DFT results

An In atom (with a share of the trapped electrons; neighbours O at 2.14, 2.15, 2.18 and 2.39 Å; nearest metal In at 2.98 Å; 2.41 Å from the defect) at interstitial H (charge -1; as a hydroxyl; nearest metals In at 2.4 Å, In at 2.5 Å, Zn at 2.6 Å, In at 2.7 Å and In at 2.8 Å) in In-Zn-O in the amorphous phase (In:Zn at. ratio 2:1) was studied in r²SCAN (remark: a learned potential made the glass; it may ionize in a larger cell; metals trap two of the electrons, and in HSE06 such forms are almost never as stable as charge +1; includes a lasting rearrangement of the glass), where its number of s electrons gained within the atom's sphere on introducing the defect equals 0.11.

Within r²SCAN, a Ga atom (with a share of the trapped electrons; neighbours O at 1.86, 1.94 and 1.95 Å; nearest metal Ga at 2.53 Å; 1.42 Å from the defect) at an O vacancy with one H 2.6 Å away (charge -1; as H on metal; the missing O was bonded to 3 Ga; the metals nearest to the vacant site are Ga at 1.4 Å, Ga at 1.6 Å, Ga at 2.2 Å, Ga at 3.4 Å and Zn at 3.4 Å) in Ga-Zn-O in the amorphous phase (Ga:Zn at. ratio 2:1) (remark: a learned potential made the glass; metals trap two of the electrons) is found to have a number of s electrons gained within the atom's sphere on introducing the defect of 0.10.

Within r²SCAN, an In atom (with a share of the trapped electrons; neighbours O at 2.15, 2.18, 2.24, 2.27 and 2.30 Å; nearest metal In at 2.86 Å; 3.89 Å from the defect) at interstitial H (charge -1; as a hydroxyl; nearest metals Zn at 2.4 Å, In at 2.6 Å, In at 2.7 Å, In at 3.0 Å and In at 3.3 Å) in amorphous In-Ga-Zn-O (In:Ga:Zn = 4:1:1) (remark: a learned potential made the glass; metals trap two of the electrons, and in HSE06 such forms are almost never as stable as charge +1; includes a lasting rearrangement of the glass) is found to have a number of s electrons gained within the atom's sphere on introducing the defect of 0.05.

An In atom (with a share of the trapped electrons; neighbours O at 2.15, 2.20, 2.33 and 2.57 Å; nearest metal In at 2.88 Å; 3.06 Å from the defect) at interstitial H (charge -1; as a hydroxyl; nearest metals Ga at 2.4 Å, Ga at 2.8 Å, Zn at 2.8 Å, In at 2.9 Å and In at 3.1 Å) in amorphous In-Ga-Zn-O (In:Ga:Zn = 2:3:1) was studied in r²SCAN (remark: a learned potential made the glass; it may ionize in a larger cell; metals trap two of the electrons, and in HSE06 such forms are almost never as stable as charge +1; includes a lasting rearrangement of the glass), where its number of s electrons gained within the atom's sphere on introducing the defect equals 0.25.

Within r²SCAN, a Ga atom (with a share of the trapped electrons; neighbours O at 1.89, 1.95 and 1.95 Å; nearest metal In at 2.66 Å; 1.56 Å from the defect) at an O vacancy holding one H (charge -1; as H on metal; the missing O was bonded to 1 In, 1 Ga and 1 Zn; nearest metals Ga at 1.6 Å, In at 1.9 Å, Zn at 1.9 Å, Ga at 3.2 Å and In at 3.5 Å) in a-InGaZnO₄ (cooling rate 3 K/ps) (remark: a learned potential made the glass; metals trap two of the electrons, and in HSE06 such forms are almost never as stable as charge +1; includes a lasting rearrangement of the glass) is found to have a number of s electrons gained within the atom's sphere on introducing the defect of 0.12.

Within r²SCAN, a Ga atom (with a share of the trapped electrons; neighbours O at 1.87, 1.99, 2.00 and 2.07 Å; nearest metal Ga at 2.47 Å; 2.6 Å from the defect) at interstitial H (charge -1; as a hydroxyl; nearest metals Zn at 2.4 Å, In at 2.6 Å, Ga at 2.6 Å, Ga at 2.6 Å and Zn at 2.7 Å) in amorphous In-Ga-Zn-O (In:Ga:Zn = 1:3:6) (remark: a learned potential made the glass; metals trap two of the electrons, and in HSE06 such forms are almost never as stable as charge +1) is found to have a number of s electrons gained within the atom's sphere on introducing the defect of 0.05.

A Ga atom (with a share of the trapped electrons; neighbours O at 1.88, 1.89 and 2.01 Å; nearest metal In at 2.80 Å; 1.45 Å from the defect) at an O vacancy (charge 0; the missing O was bonded to 2 In, 1 Ga and 1 Zn; nearest metals Ga at 1.4 Å, In at 2.0 Å, In at 2.2 Å, Zn at 2.6 Å and Ga at 3.2 Å) in amorphous In-Ga-Zn-O (In:Ga:Zn = 3:1:1) was studied in r²SCAN (remark: a learned potential made the glass; it may ionize in a larger cell), where its number of s electrons gained within the atom's sphere on introducing the defect equals 0.12.

A Ga atom (with a share of the trapped electrons; neighbours O at 1.90, 1.93 and 1.93 Å; nearest metal Ga at 2.66 Å; 1.64 Å from the defect) at an O vacancy (charge 0; the missing O was bonded to 3 Ga; nearest metals Ga at 1.5 Å, Ga at 1.6 Å, Ga at 2.4 Å, In at 3.4 Å and Ga at 3.4 Å) in In-Ga-O in the amorphous phase (In:Ga at. ratio 1:1) was studied in r²SCAN (remark: a learned potential made the glass), where its number of s electrons gained within the atom's sphere on introducing the defect equals 0.08.